Simulation summary

- SnSiO4 [Pnc2]: rigid-ion Morse (force field) lowest ω_opt(Γ) (< 0 if imaginary) 170.8 cm⁻¹